{"formula": "pristine CoSi2(111) terminated by a complete Si–Co–Si triple layer", "case": "surface Co atom (bonded to 7 Si, and to C of the adsorbate; 0.2 Å below the adsorbate-free surface's top heavy atom; one of 2 alike) beside reacted Co2(CO)8 (split into 2 × C4CoO4 (on Co and Si)), coverage 0.91 per nm²", "xc": "RPBE ΔSCF on r²SCAN+rVV10 geometries", "remark": "its lab check passed, but had no case like this; its calibration, in a metal, may not carry over; other products may be lower", "cobalt 2p3/2 electron binding energy below the Fermi level after calibration against a single experimental peak [eV]": 778.91}
{"formula": "clean (0001) surface of cobalt", "case": "surface Co atom (bonded to H and 9 Co, and to Ge of the adsorbate; 0.1 Å above the adsorbate-free surface's top heavy atom; one of 3 alike) beside reacted GeH4 (split into GeH (on Co) and 3 × H (on Co)), coverage 1.19 per nm²", "xc": "r²SCAN ΔSCF on r²SCAN+rVV10 geometries", "remark": "its lab check passed, but had no case like this; its calibration, in a metal, may not carry over; other products may be lower; about the mean of a spin-split line", "cobalt 2p3/2 electron binding energy below the Fermi level after calibration against a single experimental peak [eV]": 778.38}